AM05 predicts that LaCu2Ga (space group R-3m, no. 166) has a calculated band gap of 0.0 eV. evGW@r²SCAN gives InGa2AlP4 (space group I-4, no. 82) a calculated smallest direct gap of 2.516 eV. GGA-PBEsol gives Be2C3 (space group Pnnm) (+2.4% uniaxial strain along [010]) a static dielectric constant of 14. GGA-PBEsol gives Y2N (space group R-3m, no. 166) a lattice constant a of 3.471 Å, a lattice constant c of 17.53 Å, a density of 5.226 g/cm³ and a mean distance to the nearest neighbour of 2.400 Å. PET-OMat-S (machine-learned potential) predicts that ScRhNiGa (space group F-43m) has a lowest optical phonon at the zone centre (negative if imaginary) of 135.6 cm⁻¹. HSE06 gives Zr2RuSi2 (space group P4/mbm, no. 127) (remark: doubtful: it includes the strain energy of another functional's geometry) a formation energy of -1.1 eV per atom. MACE-MPA-0 (machine-learned potential) gives Ni7Au (space group Fm-3m, no. 225) a volume of 12 Å³ per atom. PET-OMat-S (machine-learned potential) gives Mo3Pb (space group Pm-3n, no. 223) a formation energy of 0.5 eV per atom.